Simulation summary

Crystal & Space group & System & Functional & Remark & Result \\
\hline
TiWCu & P4/nmm, tetragonal & - & r2SCAN & - & density of states within about 0.2 eV of the Fermi level 0.480 states/eV per atom; Drude plasma energy (mean over directions) 4.430 eV; Drude plasma energy (in the basal plane) 4.867 eV; Drude plasma energy (along c) 3.392 eV; resistivity times mean free path, ρλ (mean over directions) 11.87 10⁻¹⁶ Ω m²; resistivity times mean free path, ρλ (in the basal plane) 9.999 10⁻¹⁶ Ω m² \\
ScZn2SbSO5 & P1, triclinic & - & LDA & doubtful: it includes the strain energy of another functional's geometry & formation energy -2.0 eV/atom \\
CoNi5Al2 & I4/mmm, tetragonal & - & MEAM (force field) & - & shear modulus (Hill average) 94.47 GPa; Young's modulus (Hill average) 242.4 GPa; highest zone-centre vibration of the computed cell 405.3 cm⁻¹; energy of mixing from Ni3Al and Co3Al in the Pm-3m structure -3.651 meV/atom; Poisson's ratio (Hill average) 0.283; longitudinal speed of sound in a polycrystal 6.508 km/s \\
LiCaP & P-6m2, hexagonal & - & PBEsol & - & formation energy -0.9 eV/atom \\
Sb3Ga2N4As & R3m, rhombohedral & cell parameters taken from In3Ga2N4As & HSE12s & - & theoretical band gap 0.0 eV \\
LaGa2Al4 & Cmmm, orthorhombic & - & r2SCAN & - & density of states within about 0.2 eV of the Fermi level 0.496 states/eV per atom \\
Sr2BaAl & P4mm, tetragonal & - & r2SCAN-L & - & volume 45 Å³/atom \\
TaW3Mo4 & Pmmm, orthorhombic & biaxially strained by +1.5% in the (100) plane & HISS & - & density of states within about 0.2 eV of the Fermi level 0.343 states/eV per atom; mean in-plane stress, positive in tension 9.126 GPa \\
AgGaCl3Br & P1 & - & evGW0@r2SCAN & - & theoretical band gap 6.1 eV \\
Ga3AlN2P2 & Cm & +1.5% uniaxial strain along [010] & PET-OMat-S+D3(BJ) (machine-learned potential) & - & lowest optical phonon at the zone centre (negative if imaginary) 83.17 cm⁻¹ \\
CaPtGe & Imm2, orthorhombic & - & r2SCAN & - & density of states within about 0.2 eV of the Fermi level 0.339 states/eV per atom \\
Fe6Al3VSi2 & Cmmm, orthorhombic & +1.6% uniaxial strain parallel to [001] & PET-OMat-S (machine-learned potential) & - & volume 11 Å³/atom \\
Pt3Au & P4/mmm, tetragonal & - & PBEsol & - & resistivity times mean free path, ρλ (in the basal plane) 5.312 10⁻¹⁶ Ω m²; resistivity times mean free path, ρλ (along c) 5.809 10⁻¹⁶ Ω m² \\
Ni6Zn2N & Fm-3m, cubic & - & PET-OMat-S (machine-learned potential) & - & lowest optical phonon at the zone centre (negative if imaginary) 109.2 cm⁻¹ \\
TaNi2Si2 & I4/mmm, tetragonal & - & PBEsol & - & formation energy -0.6 eV/atom \\
Y3Au2In & P4/mmm, tetragonal & - & PET-OMat-S (machine-learned potential) & without LO-TO splitting & highest zone-center phonon frequency 158 cm-1 \\